1. PbGeSe2 [Pmc21]: optB86b-vdW formation energy -0.37 eV/atom
2. HgEu3O(100) surface [#221]: r2SCAN meta-GGA surface energy 0.60 J/m2
3. PbZr7O16 [P1]: r2SCAN meta-GGA shear modulus 97 GPa, Young's modulus 247 GPa
4. NbSmSr2O6 [#14]: r2SCAN meta-GGA (remark: 4f moments left out) magnetic moment 0.00 μB/atom
5. Nb2HfC3 [#164]: r2SCAN meta-GGA elongation of the equilibrium shape 1, flatness of the equilibrium shape 1.002, share of the equilibrium shape on its main form of face 100 %, mean surface energy of the equilibrium shape 1.66 J/m², formation energy of a 5 nm particle -0.623 eV per atom, sphericity of the equilibrium shape 0.81
6. Co4Fe3Si(114) surface [#139]: RPBE (remark: on (114), next to Co and Fe) energy of H2O's fragments side by side in RPBE -0.63 eV
7. Th2SbP [#166]: r2SCAN meta-GGA formation energy -1.43 eV/atom
8. Mg2SrAs2 [#164]: r2SCAN+rVV10 formation energy -1.16 eV/atom